FeCo3 in Immm
functional: DFT-r2SCAN
B0: 202 GPa

Bi2MnIrO8 in Cmmm
functional: r2SCAN+U
B0: 129 GPa

ScCoZn2 in Cmcm
functional: DFT-r2SCAN
B0: 94 GPa

Hf6ZnSn2 in P-62m
functional: DFT-r2SCAN
B0: 122 GPa

LaPdCrO6 in P-31c
functional: DFT-r2SCAN
B0: 150 GPa

CaY3In4 in R-3m
functional: DFT-r2SCAN
B0: 56 GPa

Mg5CuAg4 in P4/mmm
functional: DFT-r2SCAN
B0: 72 GPa

C15 LaNi2
functional: DFT-r2SCAN
B0: 110 GPa

Zr2NbAg in P4/mmm
functional: DFT-r2SCAN
B0: 113 GPa

Sr2SnSe3F2 in Pnma
functional: DFT-r2SCAN
B0: 46 GPa

SrCa8 in I4/mmm
functional: DFT-r2SCAN
B0: 17 GPa

BaSrPtZn in R3m
functional: r2SCAN+rVV10
B0: 25 GPa

Ba4GaSn in P-1
functional: DFT-r2SCAN
B0: 17 GPa

ScNiZn11 in C2/m
functional: DFT-r2SCAN
B0: 104 GPa

La3BiN in P6_3/mmc
functional: r2SCAN+rVV10
B0: 59 GPa

SiAs4Te7 in P-3m1
functional: r2SCAN+rVV10
B0: 38 GPa